At the PET-OMAD-S+D3(BJ) (machine-learned potential) level, HfSn2S4Se2 [Cm] shows an energy of formation of -0.82 eV/atom.
According to hybrid DFT (HSE06), InGa2 [I4/mmm] (remark: doubtful: it includes the strain energy of another functional's geometry) has an energy of formation of 0.07 eV/atom.
At the hybrid DFT (HSE06) level, GaAl₃N₃As [No. 156] (remark: doubtful: it includes the strain energy of another functional's geometry) shows an energy of formation of -0.92 eV/atom.
According to hybrid DFT (HSE06), InGa5N4As2 [P1] has an energy of formation of -0.21 eV/atom.
At the hybrid DFT (HSE06) level, YAuAg [No. 63] shows an energy of formation of -0.64 eV/atom.
At the DFT (LDA) level, Hf₂SnS₆ [No. 12] shows an energy of formation of -1.43 eV/atom.
At the TM level, WPtAgAl [F-43m] shows an energy of formation of 0.28 eV/atom.
At the DFT (r2SCAN) level, Hf₄NiGa [No. 97] shows an energy of formation of -0.35 eV/atom.
According to MACE-MPA-0 (machine-learned potential), BaRuRhP₂ [No. 119] has an energy of formation of -0.99 eV/atom.
At the DFT (r2SCAN) level, KNaLiP [No. 160] shows an energy of formation of -0.50 eV/atom.
At the DFT (PBEsol) level, V₂WC₂ [No. 160] shows an energy of formation of -0.42 eV/atom.
At the PET-OMat-S+D3(BJ) (machine-learned potential) level, Co₄P₄SeS₃ [No. 146] shows an energy of formation of -0.67 eV/atom.
According to rev-vdW-DF2, CoNiW2P4 [P-3m1] has an energy of formation of -0.52 eV/atom.
According to PET-OMAD-S (machine-learned potential), RuPdZnGa [No. 47] has an energy of formation of -0.43 eV/atom.
According to DFT (LDA), LuSc2InGaN5 [Imm2] (remark: doubtful: it includes the strain energy of another functional's geometry) has an energy of formation of -1.37 eV/atom.
At the MS2 level, Ag₂Al₂SeS₃ [No. 5] shows an energy of formation of -0.76 eV/atom.
At the hybrid DFT (HSE06) level, NaCdP [No. 216] shows an energy of formation of -0.35 eV/atom.
According to PBEsol+D3(BJ)-ATM, MgSnF₆ [No. 225] has an energy of formation of -2.91 eV/atom.
At the PET-MAD-S 1.6 (machine-learned potential) level, MgPbPAs [No. 24] shows an energy of formation of -0.23 eV/atom.
According to PET-OMat-S (machine-learned potential), ordered MgSe₀.₅Te₀.₅ [No. 166] has an energy of formation of -1.00 eV/atom.
At the optB88-vdW level, Co₄Ni₃Pt₃Cu₂ [No. 139] (remark: doubtful: it includes the strain energy of another functional's geometry) shows an energy of formation of -0.06 eV/atom.
According to WC, AgGaGeSe4 [I-4] has an energy of formation of -0.35 eV/atom.
According to DFT (PBEsol), Ti2NbCoIr2Al6 [Amm2] has an energy of formation of -0.60 eV/atom.
At the DFT (r2SCAN) level, Pt₂NiAl₃ [No. 160] shows an energy of formation of -0.71 eV/atom.